We ran r²SCAN+rVV10 on MnRhAl$_{2}$ [I4/mmm, No. 139] and found that its density is 6.49 g/cm³, its energy above competing phases is 56 meV/atom, its cohesive energy is 4.88 eV/atom and its states at Fermi level is 0.39 per eV per atom.

We ran r²SCANh on Sr$_{8}$Mn$_{4}$Ge$_{7}$SiO$_{4}$S$_{24}$ [Cm, No. 8] and found that its band gap by r2SCANh is 3.36 eV.

When Pb$_{15}$Zr$_{16}$VO$_{48}$ [P1, No. 1] is calculated with DFT-r2SCAN (remark: the magnetic order is undecided), the net moment is 0.0 μB/atom.

When CoSbSe [P2/m, No. 10] is calculated with r²SCAN+rVV10, the shear modulus is 61 GPa and the Young's modulus is 153 GPa.